Calculated properties

Li2Na2OSe [R3m], 6 GPa / GGA-PBEsol / relative volume change: -11.93 %